First-principles data

Calculations on one K atom on free-standing single-layer h-BN from which one hexagonal ring of six atoms is removed with rev-vdW-DF2 on r2SCAN+rVV10 geometries (remark: not checked against measurements; the saddle is unconfirmed; leaving the opening costs more) yield a ΔE‡ for passage through the sheet, relative to the landing site of 0.00 eV.
Calculations on Ag on free-standing graphene with a quadruple vacancy formed by removing one C and its three nearest neighbours with RPBE on r2SCAN+rVV10 geometries (remark: not checked against measurements; leaving the opening costs more) yield a ΔE‡ for passage through the sheet, relative to the landing site of 0.14 eV.
With rev-vdW-DF2 on r2SCAN+rVV10 geometries, we obtain for one Hf atom on free-standing pristine monolayer 1H-MoSe2 (remark: not checked against measurements; the top is a crossing of two electronic states; a lower path may be missing; a trap on the path costs more to leave; the highest hop lies on one face, not in the crossing; assumes that the spin changes freely) a ΔE‡ for passage through the sheet, relative to the landing site of 0.26 eV.
With rev-vdW-DF2, we obtain for single Pt atom on freestanding 1H-NbS2 monolayer with an S divacancy formed by removing the top and bottom S atoms of one column (remark: not checked against measurements; leaving the opening costs more) a ΔE‡ for passage through the sheet, relative to the landing site of 1.18 eV.
Calculations on one Cu atom on freestanding graphene with a single C vacancy surrounded by 3 substitutional N atoms in place of its rim atoms with RPBE on r2SCAN+rVV10 geometries (remark: not checked against measurements; leaving the opening costs more) yield a ΔE‡ for passage through the sheet, relative to the landing site of 1.44 eV.
With RPBE on r2SCAN+rVV10 geometries, we obtain for one Ti atom on free-standing monolayer h-BN with a single B vacancy (remark: not checked against measurements; leaving the opening costs more) a ΔE‡ for passage through the sheet, relative to the landing site of 1.19 eV.
Calculations on one W atom on suspended single-layer h-BN with a 21.8° tilt GB made of 5-7 rings, N-N bonded with HSE06+rVV10 on r2SCAN+rVV10 geometries (remark: not checked against measurements; a trap on the path costs more to leave; from below, a trap on the path costs more to leave; the highest hop lies on one face, not in the crossing; assumes that the spin changes freely) yield a top-to-bottom penetration barrier (Eb) from the as-landed adsorbed state of 1.00 eV and a crossing barrier from the lower face to the upper face, with the landed adatom as initial state of 0.98 eV.
Calculations on one Rh atom on free-standing pristine monolayer 1H-MoS2, at 4% biaxial tension with rev-vdW-DF2 on r2SCAN+rVV10 geometries (remark: not checked against measurements) yield a ΔE‡ for passage through the sheet, relative to the landing site of 1.95 eV.
Calculations on one Sn atom on free-standing monolayer 1H-MoS2 with two S vacancies, one in each face and as close as they can be with rev-vdW-DF2 on r2SCAN+rVV10 geometries (remark: not checked against measurements; the top is a crossing of two electronic states; assumes that the spin changes freely) yield a ΔE‡ for passage through the sheet, relative to the landing site of 3.84 eV.
With HSE06+rVV10 on r2SCAN+rVV10 geometries, we obtain for free-standing h-BN monolayer with one B vacancy, the 3 atoms bordering it swapped for O, plus one Pd adatom (remark: not checked against measurements) a ΔE‡ for passage through the sheet, relative to the landing site of 2.68 eV.
With r2SCAN+rVV10 on rev-vdW-DF2 geometries, we obtain for one Fe atom on a substrate-free 1H-TaS2 single layer with an isolated S vacancy in the upper atomic plane of S (remark: not checked against measurements; noisy, as this method makes the sheet falsely magnetic) a top-to-bottom penetration barrier (Eb) from the as-landed adsorbed state of 1.96 eV and a crossing barrier from the lower face to the upper face, with the landed adatom as initial state of 2.11 eV.
With RPBE on r2SCAN+rVV10 geometries, we obtain for one Al atom on free-standing monolayer InSe with one Se vacancy in the upper face (remark: not checked against measurements; a trap on the path costs more to leave; from below, a trap on the path costs more to leave) a top-to-bottom penetration barrier (Eb) from the as-landed adsorbed state of 0.88 eV and a crossing barrier from the lower face to the upper face, with the landed adatom as initial state of 0.90 eV.
Calculations on single Pt atom on unsupported graphene with a six-carbon pore, one hexagon in size, whose 6 pore-edge atoms are substituted by O with HSE06+rVV10 on r2SCAN+rVV10 geometries (remark: not checked against measurements) yield a ΔE‡ for passage through the sheet, relative to the landing site of 2.20 eV.
With rev-vdW-DF2 on r2SCAN+rVV10 geometries, we obtain for single Y atom on free-standing ML 1H-MoS2 with a pair of nearest-neighbour vacant S columns (remark: not checked against measurements; leaving the opening costs more) a ΔE‡ for passage through the sheet, relative to the landing site of 3.11 eV.
With RPBE on r2SCAN+rVV10 geometries, we obtain for one Y atom on free-standing monolayer 1T-SnS2 with two S vacancies, one in each face and as close as they can be (remark: not checked against measurements; a trap on the path costs more to leave) a ΔE‡ for passage through the sheet, relative to the landing site of 0.73 eV.
With rev-vdW-DF2 on r2SCAN+rVV10 geometries, we obtain for Zn adatom on free-standing 1L 1H-WS2 with a V_W + 3V_S defect complex of adjacent sites, cut from the upper face (remark: not checked against measurements; leaving the opening costs more) a top-to-bottom penetration barrier (Eb) from the as-landed adsorbed state of 0.18 eV and a crossing barrier from the lower face to the upper face, with the landed adatom as initial state of 0.10 eV.
Calculations on one V atom on free-standing monolayer 1T-PtSe2 with one Se vacancy in the upper face with HSE06+rVV10 on r2SCAN+rVV10 geometries (remark: not checked against measurements) yield a top-to-bottom penetration barrier (Eb) from the as-landed adsorbed state of 2.34 eV and a crossing barrier from the lower face to the upper face, with the landed adatom as initial state of 0.28 eV.
Calculations on lone K atom on a substrate-free pristine hexagonal bilayer SiO2 membrane with r2SCAN+rVV10 (remark: not checked against measurements) yield a ΔE‡ for passage through the sheet, relative to the landing site of 1.08 eV.
With r2SCAN+rVV10, we obtain for lone In atom on a substrate-free pristine GaSe single layer (remark: not checked against measurements) a ΔE‡ for passage through the sheet, relative to the landing site of 1.98 eV.
With RPBE on r2SCAN+rVV10 geometries, we obtain for Cd single atom on pristine 1H-phase WS2 monolayer, free-standing (remark: not checked against measurements) a ΔE‡ for passage through the sheet, relative to the landing site of 9.70 eV.
Calculations on single Ga adatom on a free-standing pristine 1T-HfSe2 monolayer with rev-vdW-DF2 on r2SCAN+rVV10 geometries (remark: not checked against measurements; may not be converged) yield a ΔE‡ for passage through the sheet, relative to the landing site of 3.27 eV.
With HSE06+rVV10 on r2SCAN+rVV10 geometries, we obtain for lone Al atom on a substrate-free pristine hexagonal bilayer SiO2 membrane (remark: not checked against measurements) a ΔE‡ for passage through the sheet, relative to the landing site of 0.94 eV.
With HSE06+rVV10 on r2SCAN+rVV10 geometries, we obtain for single Y adatom on a free-standing h-BN monolayer containing a single B vacancy (remark: not checked against measurements; leaving the opening costs more) a ΔE‡ for passage through the sheet, relative to the landing site of 3.33 eV.
With RPBE on r2SCAN+rVV10 geometries, we obtain for one Nb atom on freestanding graphene with a single C vacancy surrounded by 3 substitutional N atoms in place of its rim atoms (remark: not checked against measurements; the saddle is unconfirmed; leaving the opening costs more) a ΔE‡ for passage through the sheet, relative to the landing site of 2.62 eV.